Calculated properties

Crystal & System & Theory & Remark & ¹⁷O quadrupolar coupling constant C_Q [MHz] \\
\hline
amorphous mixed oxide of indium, gallium and zinc in the atomic proportions 1:1:2 & O atom (bonded to 3 In and 1 Zn at 1.98 to 2.30 Å), no defects, quench #4 & r2SCAN with semicore states & such values missed their lab check; a learned potential made the glass & 3.35 \\
InGaZnO₄ quenched into the amorphous state at 270 K ps⁻¹ & O atom (bonded to 2 In and 1 Ga; 3.08 Å from the defect) at an O vacancy (charge +2; the missing O was bonded to 1 In, 1 Ga and 2 Zn; nearest metals In at 2.4 Å, Zn at 2.4 Å, Ga at 2.6 Å, Zn at 3.0 Å and Zn at 3.2 Å) & LAK on r2SCAN geometries & such values missed their lab check; a learned potential made the glass & 4.48 \\